{"formula": "Ga2MnBr2Cl6", "sg": "No. 12", "xc": "r2SCAN+U+rVV10", "heat of formation [eV per atom]": -1.30}
{"formula": "C18H18N8Pd", "sg": "No. 2", "xc": "HSE06", "calculated band gap [eV]": 3.27}
{"formula": "ZrSc2Rb2Te6", "sg": "No. 12", "xc": "r2SCAN+rVV10", "a-axis hole effective mass [m_0]": 0.24, "mh* along b [m_0]": 0.25, "hole effective mass perpendicular to the ab plane [m_0]": 9.4}
{"formula": "C10H12ClN3O", "sg": "No. 2", "xc": "r2SCAN+rVV10", "electron effective mass for density of states calculations [m_0]": 6.5, "effective density of states in the conduction band at 300 K [per cm³]": 4.1e+20, "CB1–CB2 separation [eV]": 0.31, "hole mass [m_0]": 12, "density-of-states mass md* for holes [m_0]": 11, "effective density of states in the valence band at 300 K [per cm³]": 9.6e+20}
{"formula": "Ga2MgSiAs4", "sg": "No. 121", "xc": "r2SCAN", "principal component of the electric field gradient at the magnesium site [×10²¹ V/m²]": 0.71, "electric field gradient asymmetry η at the magnesium nucleus": 0.00, "absolute value of eQV_zz/h at the magnesium nucleus [MHz]": 3.43, "maximum magnesium nuclear quadrupole resonance (NQR) frequency [MHz]": 1.03, "principal component of the electric field gradient at the gallium site [×10²¹ V/m²]": 0.95, "electric field gradient asymmetry η at the gallium nucleus": 0.00}
{"formula": "NpAg2BaBr8", "sg": "No. 2", "xc": "r2SCAN+rVV10", "shortest Ag–Br distance [Å]": 2.60, "shortest Np–Br distance [Å]": 2.74, "shortest Ba–Br distance [Å]": 3.18}
{"formula": "half-Heusler NiZrGe", "xc": "r2SCAN+SOC", "energy separation between the VBM and the split-off band [eV]": 0.025, "valence-band spin splitting [meV]": 0.00, "CB spin splitting [meV]": 0.00}
{"formula": "C11H8O4", "sg": "No. 2", "xc": "r2SCAN+rVV10", "E(VB) − E(VB−1) [eV]": 0.12}